At the r2SCAN+rVV10 level, the reaction PH3(g) → PH2* + H* (dissociative adsorption) at the two atoms of one dimer (bare Si and bare Si) on otherwise H-terminated Si(001)-(2×1) (2.36 nm² cell) shows a zero-point correction to the activation barrier (from the adsorbed state) of -0.10 eV, a zero-point correction to the transition-state energy (relative to the separated reactants) of 0.00 eV, a zero-point correction to the adsorption energy before reaction of 0.10 eV and a zero-point correction to the reaction energy (from the separated reactants to the product) of 0.06 eV. According to r2SCAN+rVV10, the etch step (*O)3Si(CH3) + H2O(g) → (*O)3Si(OH) + CH4(g) (H2O replacing CH3) on α-cristobalite SiO2(101) with 4.9 single silanols per nm² (1.63 nm² cell) has a zero-point correction to the activation barrier (from the adsorbed state) of -0.12 eV, a zero-point correction to the transition-state energy (relative to the separated reactants) of -0.02 eV, a zero-point correction to the adsorption energy before reaction of 0.1 eV and a zero-point correction to the reaction energy (from the separated reactants to the separated products) of 0.03 eV.